First-principles data

| formula | case | theory | remark | result |
|---|---|---|---|---|
| the reaction CH2NC(CH3)NC* + O* → CHNC(CH3)NC* + OH* on Ru(0001) | - | rev-vdW-DF2 | - | C-H bond length in the transition state (breaking bond) 1.38 angstrom; forming H-O bond distance at the TS 1.26 angstrom; imaginary frequency of the transition state (magnitude, rigid slab) 1529 1/cm; net atomic Bader charges summed over the adsorbate in the transition state -1.44 e; change in forward activation energy on including zero-point energy -0.16 eV |
| cyclo[C(C)CHCHCHCH](ads) + O(ads) → cyclo[C(C)CCHCHCH](ads) + OH(ads) on Ir(211) | - | rev-vdW-DF2 | the barrier may be too low, as DFT didn't follow the whole path | C-H bond length in the transition state (breaking bond) 1.52 angstrom; forming H-O bond distance at the TS 1.13 angstrom; imaginary frequency of the transition state (magnitude, rigid slab) 709 1/cm; net atomic Bader charges summed over the adsorbate in the transition state -0.99 e; change in forward activation energy on including zero-point energy -0.14 eV |
| the reaction CH3OH* → CH2OH* + H* on Mo(110) precovered with 2.7 CH2CHCH2 per nm² | 1.12 nm² cell | rev-vdW-DF2 | - | C-H bond length in the transition state (breaking bond) 1.52 angstrom; imaginary frequency of the transition state (magnitude, rigid slab) 1048 1/cm; net atomic Bader charges summed over the adsorbate in the transition state -0.48 e; change in forward activation energy on including zero-point energy -0.20 eV |
| CHCHC(CHC)CHCH(ads) → CHCHC(CHC)CHC(ads) + H(ads) on the Co(0001) surface | - | rev-vdW-DF2 | - | C-H bond length in the transition state (breaking bond) 1.69 angstrom; imaginary frequency of the transition state (magnitude, rigid slab) 744 1/cm; net atomic Bader charges summed over the adsorbate in the transition state -1.57 e; change in forward activation energy on including zero-point energy -0.12 eV |
| Rh(C2H5)(CO)2(ads) → Rh(C2H4)(CO)2(ads) + H(ads) on the Rh(111) surface | - | rev-vdW-DF2 | further bonds break past the saddle | C-H bond length in the transition state (breaking bond) 1.67 angstrom; imaginary frequency of the transition state (magnitude, rigid slab) 517 1/cm; net atomic Bader charges summed over the adsorbate in the transition state -0.13 e; change in forward activation energy on including zero-point energy -0.10 eV |
| surface reaction CH3CH(CH2)NC* + O* ⟶ CH3C(CH2)NC* + OH* on the Ni(111) slab | - | rev-vdW-DF2 | - | C-H bond length in the transition state (breaking bond) 1.38 angstrom; forming H-O bond distance at the TS 1.22 angstrom; imaginary frequency of the transition state (magnitude, rigid slab) 1449 1/cm; net atomic Bader charges summed over the adsorbate in the transition state -1.14 e; change in forward activation energy on including zero-point energy -0.15 eV |